Computed values

Q: What does LAK give for a (010)-oriented ordered In0.25Ga0.25Al0.5P surface in Cm (7.9 Å film) (remark: doubtful: it includes the strain energy of another functional's geometry)?
A: The surface energy γ is 0.9 J/m^2.

Task: estimate the MACE-MPA-0 (machine-learned potential) result for the (11-20) surface of hexagonal TaNbC<sub>2</sub> in P-6m2 (7.6 Å film).
Answer: surface energy γ 2.2 J/m^2

Task: estimate the PBE result for the (11-20) surface of Hf4C3N in R-3m (6.6 Å film).
Answer: surface energy γ 3.3 J/m^2

Task: estimate the LAK result for the (100) surface of orthorhombic IrSbS in Pmn2<sub>1</sub> (5.8 Å film) (remark: doubtful: it includes the strain energy of another functional's geometry).
Answer: surface energy γ 1.3 J/m^2

Task: estimate the PBEsol result for the (0001) surface of rhombohedral Li<sub>3</sub>Al<sub>2</sub> in R-3m (14.0 Å film).
Answer: surface energy γ 2.0 J/m^2

Q: What does SevenNet-l3i5 (machine-learned potential) give for the (100) surface of orthorhombic PtNi<sub>2</sub> in Immm (4.0 Å film)?
A: The surface energy γ is 2.2 J/m^2.

Task: estimate the PBE result for the (110) surface of rock-salt BaSe (9.3 Å film) (remark: doubtful: it includes the strain energy of another functional's geometry).
Answer: surface energy γ 0.6 J/m^2

Q: What does r2SCAN+D3(BJ) give for the (010) surface of orthorhombic ZrTiSi<sub>2</sub> in Pmn2<sub>1</sub> (20.1 Å film)?
A: The surface energy γ is 2.9 J/m^2.

Q: What does PBEsol give for the (001) surface of orthorhombic SnF<sub>2</sub> (8.2 Å film) (remark: doubtful: the cells may differ in a second way, such as a distortion that only some of them made, so their differences needn't come from the stated change)?
A: The surface energy γ is 0.1 J/m^2.

Q: What does WC give for the (001) surface of bcc Fe in Im-3m (8.5 Å film) (remark: doubtful: it includes the strain energy of another functional's geometry)?
A: The surface energy γ is 3.1 J/m^2.
In the lab, Fe (δ, Im-3m) shows a mean surface energy of 1.91 J/m² (at melting point, in argon, zero creep).

Task: estimate the PET-OMat-S (machine-learned potential) result for the (100) surface of Cu2Sb-type MnAlGe in P4/nmm (7.7 Å film).
Answer: surface energy γ 1.3 J/m^2

Q: What does r2SCAN give for the (11-20) surface of trigonal Ga<sub>2</sub>AlBAs<sub>4</sub> in P3m1 (7.7 Å film) (remark: doubtful: it includes the strain energy of another functional's geometry)?
A: The surface energy γ is 0.5 J/m^2.

Q: What does PBEsol give for the (110) surface of SrCaTe2 in P4/mmm (12.9 Å film)?
A: The surface energy γ is 0.3 J/m^2.

Task: estimate the MACE-MPA-0 (machine-learned potential) result for the (100) surface of monoclinic NbMo in P2/m (3.7 Å film).
Answer: surface energy γ 2.5 J/m^2

Q: What does PBEsol give for the (100) surface of monoclinic Pb<sub>4</sub>S<sub>2</sub>SeTe in C2/m (14.1 Å film)?
A: The surface energy γ is 0.5 J/m^2.

Task: estimate the BLYP result for the (110) surface of cubic LiCd in Fd-3m (9.2 Å film) (remark: doubtful: it includes the strain energy of another functional's geometry).
Answer: surface energy γ 0.5 J/m^2

Q: What does PBEsol give for the (10-10) surface of hexagonal NaBaBi in P-62m (22.3 Å film)?
A: The surface energy γ is 0.6 J/m^2.

Q: What does PBEsol give for the (11-20) surface of trigonal Si<sub>2</sub>CGe in P3m1 (8.5 Å film)?
A: The surface energy γ is 0.4 J/m^2.

Q: What does PBEsol give for the (110) surface of tetragonal YInN<sub>2</sub> in P4/mmm (9.5 Å film)?
A: The surface energy γ is 0.9 J/m^2.

Q: What does LDA give for the (001) surface of orthorhombic Mn<sub>2</sub>ZnS<sub>3</sub> in Immm (21.4 Å film) (remark: not the ground state; doubtful: it includes the strain energy of another functional's geometry)?
A: The surface energy γ is 1.0 J/m^2.

Q: What does MEAM (force field) give for the (11-20) surface of rhombohedral NiPd in R-3m (4.0 Å film)?
A: The surface energy γ is 1.6 J/m^2.

Task: estimate the WC result for the (010) surface of NiAl3 in C2/m (8.3 Å film) (remark: doubtful: it includes the strain energy of another functional's geometry).
Answer: surface energy γ 1.4 J/m^2

Q: What does r2SCAN give for the (11-20) surface of hexagonal RuPt in P-6m2 (6.9 Å film)?
A: The surface energy γ is 2.5 J/m^2.

Task: estimate the PBE result for the (110) surface of γ-TiCu in P4/nmm (8.8 Å film).
Answer: surface energy γ 1.8 J/m^2

Task: estimate the SevenNet-l3i5 (machine-learned potential) result for the (10-10) surface of hcp Sc (11.5 Å film).
Answer: surface energy γ 1.2 J/m^2

Task: estimate the r2SCAN result for the (001) surface of tetragonal Rb<sub>5</sub>H<sub>4</sub>Cl in I4/mmm (9.3 Å film) (remark: doubtful: it includes the strain energy of another functional's geometry).
Answer: surface energy γ 0.1 J/m^2

Task: estimate the PBEsol result for the (100) surface of monoclinic Ti<sub>6</sub>CN<sub>5</sub> in C2/m (9.0 Å film) (remark: doubtful: it includes the strain energy of another functional's geometry).
Answer: surface energy γ 3.0 J/m^2

Task: estimate the PET-OMAD-S (machine-learned potential) result for the (100) surface of tetragonal AgCu<sub>2</sub>Cl<sub>3</sub> in I-4m2 (5.7 Å film).
Answer: surface energy γ 0.0 J/m^2

Task: estimate the MACE-MPA-0 (machine-learned potential) result for the (110) surface of Co2AgCu in P4mm (7.6 Å film).
Answer: surface energy γ 1.5 J/m^2

Q: What does LDA give for the (0001) surface of rhombohedral Bi (11.6 Å film) (remark: doubtful: it includes the strain energy of another functional's geometry)?
A: The surface energy γ is 0.3 J/m^2.
When Bi (phase not stated) is measured, the mean surface energy is 0.55 J/m² (523 K).

Task: estimate the r2SCAN result for the (110) surface of CsCl-type CsH (13.6 Å film) (remark: doubtful: it includes the strain energy of another functional's geometry).
Answer: surface energy γ 0.2 J/m^2

Q: What does PBE give for the (11-20) surface of rhombohedral ZnSiN<sub>2</sub> in R3m (4.6 Å film)?
A: The surface energy γ is 1.3 J/m^2.